Calculated properties

1. BaCu₂O₂ [I4₁/amd]: DFT-HSE06 calculated smallest direct band-gap energy Eg,dir 2.61 eV, calculated Eg (with SOC) 2.57 eV
2. CaLaMgTaO₆ [Pc]: DFT-HSE06 calculated smallest direct band-gap energy Eg,dir 5.91 eV